In$_3$AlAs$_2$Sb$_2$ in Cmm2, -1% strain applied along the [010] axis by DFT (r2SCAN) => volume per atom 30.0 Å^3/atom
NiCu in P-6m2 by AM05 => volume per atom 10.8 Å^3/atom